Computed values

| Compound | Case | Theory | Remark | N–Si bond length [angstrom] | N–Si(ads) bond length [angstrom] |
|---|---|---|---|---|---|
| beta-Si₃N₄ (0001) (clean surface) | surface N atom (bonded to 2 Si, and to Si of the adsorbate; 0.2 Å below the adsorbate-free surface's top heavy atom; one of 2 alike) beside reacted Si2Cl6 (split into Cl4Si2 (on N and Si) and 2 × Cl (on Si)), coverage 0.67 per nm² | r2SCAN+rVV10 | the surface is metastable, as it has a lower form; other products may be lower | 1.76 | 1.74 |